Task: estimate the RPBE result for O at the asymmetric 70° grain boundary (10 -6 -4 1)/(8 -6 -2 -9) in hcp Ru (lowest arrangement found, 7.94 solute atoms per nm²) (remark: not checked against measurements; the solute changed the boundary's structure).
Answer: per-solute average segregation energy vs. the ground-state site in bulk Ru, negative if bound -2.58 eV